{"compound": "c-Si", "system": "point defect Cd_i, charge +1, spin 1/2, about Td symmetry, nucleus: Si with 4 Si at 2.35 to 2.36 Å, 4.55 Å from the atom with the most spin, mean of 12 alike", "method": "r2SCAN on HSE06 geometries", "remark": "this charge is never the stable one; probably depends on the cell's size; the isotropic part lacks core polarization", "isotropic hyperfine constant a(²⁹Si) [MHz]": -2.05, "²⁹Si anisotropic hyperfine parameter b (with A∥ = a + 2b) [MHz]": -0.92}
{"compound": "4H-SiC", "system": "As_Si–V_Si pair, 4H polytype, charge -1, spin 1, on the quasi-cubic site of Si and the quasi-cubic site of Si, about C1 symmetry, nucleus: Si with 4 C at 1.83 to 1.90 Å, 1.83 Å from the atom with the most spin, the lower in isotropic coupling's size of 2 such", "method": "DD-PBE0 on HSE06 geometries", "remark": "the isotropic part lacks core polarization", "isotropic hyperfine constant a(²⁹Si) [MHz]": 14.6, "²⁹Si anisotropic hyperfine parameter b (with A∥ = a + 2b) [MHz]": 0.19}